First-principles data

Within r²SCAN+U, monoclinic Na2CaCuF6 (space group P21/c, no. 14) is found to have an absolute difference between majority- and minority-spin VBM energies of 0.54 eV and an opposite-spin conduction band edge above the CBM of 2.61 eV.
monoclinic ZrMnP (space group P21/m, no. 11) was studied in r²SCAN, where its Zr 4d PDOS at E_F (states/eV/Zr atom) equals 0.56, its Mn 3d PDOS at E_F (states/eV/Mn atom) equals 0.63 and its P 3p PDOS at E_F (states/eV/P atom) equals 0.068.